Calculated properties

(112̄0)-oriented Sc₂PBi surface in P6₃/mmc, 9.4 Å thick by HSE06 hybrid DFT -> density of states within about 0.2 eV of the Fermi level 0.333 states/eV per atom
(010)-oriented TaRuSi surface in P2₁/m, 7.4 Å thick by r2SCAN+SOC -> density of states within about 0.2 eV of the Fermi level 0.624 states/eV per atom
(010)-oriented Zr₂NiCu surface in P2₁/m, 4.1 Å thick by DFT (PBEsol) -> density of states within about 0.2 eV of the Fermi level 0.855 states/eV per atom
In₂SSeTe in Cm, two-dimensional crystal, 1L by rVV10 -> density of states within about 0.2 eV of the Fermi level 0.152 states/eV per atom
(112̄0)-oriented MnFeCoNi surface in P3m1, 7.3 Å thick by BEEF-vdW (remark: doubtful) -> density of states within about 0.2 eV of the Fermi level 1.246 states/eV per atom, spin polarisation near the Fermi level -27.74 %, largest spin moment on one atom 3.465 μB
Pt2Ni5 in C2/m by DFT (PBEsol) -> density of states within about 0.2 eV of the Fermi level 1.514 states/eV per atom, spin polarisation near the Fermi level -67.86 %, largest spin moment on one atom 0.723 μB
LaScNi₂Sn₂ in P3̄m1 by HSE06 hybrid DFT -> density of states within about 0.2 eV of the Fermi level 0.322 states/eV per atom
(110)-oriented WPt₅Cu₄ surface in P4/mmm, 7.8 Å thick by BEEF-vdW -> density of states within about 0.2 eV of the Fermi level 0.642 states/eV per atom